Task: estimate the LAK result for N incorporated on the O sublattice (N_O) in manganese(II) oxide (R3̄m, no. 166) (1-in-14 replacement) (remark: doubtful: it includes the strain energy of another functional's geometry).
Answer: energy of substitution 3.9 eV